Computed values

1. CuSiAsS [R3m]: r2SCAN hole mass (harmonic mean over directions) 0.381 m_e